Task: estimate the vdW-DF-cx result for ordered ReS1.5Se0.5 (space group Cm).
Answer: cell volume per atom 18.1 A^3/atom

Q: What does PBE+D3(BJ) give for WNbS3Se (space group P3m1)?
A: The crystal density is 6.730 g cm⁻³, the ⟨d_NN⟩ is 2.456 Å, the lattice parameter a is 3.250 Å, the cell length c is 12.19 Å and the mean bond length between the Nb site and its 6 nearest neighbours is 2.506 Å.

Q: What does PET-OMAD-S (machine-learned potential) give for CaCo2Se4 (space group Fd-3m)?
A: The Voigt–Reuss–Hill shear modulus is 18.28 GPa, the Hill Young's modulus E_H is 50.90 GPa, the single-crystal elastic constant C11 is 99.39 GPa, the single-crystal elastic constant C12 is 68.03 GPa, the single-crystal elastic constant C44 is 20.26 GPa and the Poisson's ratio ν_H in the Hill approximation is 0.392.

Task: estimate the MACE-MPA-0 (machine-learned potential) result for Pb4MgSnTe6 (space group P-3m1).
Answer: single-crystal elastic constant C44 29.77 GPa

Task: estimate the HSE06@PBE result for a sheet of PtSe2.
Answer: calculated band gap 1.85 eV

Q: What does GFN1-xTB (tight binding) give for a sheet of WS2 (+1% biaxial strain in its plane)?
A: The E_strained − E_unstrained is 2.542 meV/atom and the average in-plane stress (tensile positive) is 1.342 N/m.

Task: estimate the DFT (PBE) result for MnCoP (space group P-62m).
Answer: crystal density 7.101 g cm⁻³, ⟨d_NN⟩ 2.275 Å, lattice parameter a 5.843 Å, cell length c 3.437 Å and mean bond length between the Co site and its 4 nearest neighbours 2.243 Å

Q: What does PET-OMAD-S (machine-learned potential) give for HfZrSe4 (space group P-4m2)?
A: The heat of formation is -1.05 eV atom⁻¹.

Task: estimate the DFT (PBEsol) result for Mn2Fe4CdPb (space group R-3m) (on the lattice of Mn2Fe4CdGe).
Answer: calculated band gap 0.00 eV

Task: estimate the rigid-ion Morse (force field) result for ordered Mg0.5Zn0.5O (space group Pmc21) (+1.6% uniaxial strain along [100], other dimensions held).
Answer: E_strained − E_unstrained 1.766 meV/atom and σ (uniaxial, tension positive) 2.953 GPa

Q: What does r2SCAN meta-GGA give for Sr2Y2Fe4O11 (space group Cmmm)?
A: The maximum local spin moment is 3.980 Bohr magnetons.

Q: What does DFT (PBEsol) give for defect chalcopyrite HgGa2Se4 (+0.75% uniaxial strain along [001])?
A: The strain averaged over the two transverse directions is -0.291 %.

Q: What does DFT (PBE) give for Pb2HfTiO6 (space group P4mm)?
A: The v_L (polycrystal) is 4.254 km/s, the S-wave velocity of the polycrystalline material is 2.240 km/s and the Debye temperature derived from elastic moduli is 310.2 K.

Q: What does DFT (PBEsol) give for TaRuIrCo (space group Pmmm) (+0.8% uniaxial strain along [100])?
A: The cell volume per atom is 13.6 A^3/atom.

Task: estimate the HSE06 hybrid DFT result for a 2D sheet of Cr2I2ClBr3 (+1% biaxial strain in its plane) (remark: doubtful).
Answer: E_vac − E_CBM 4.68 eV

Q: What does LDA (VWN) give for Rb2Ca2Cl5Br (space group Cmmm) (remark: doubtful)?
A: The hole effective mass (harmonic mean over directions) is 1.546 m₀.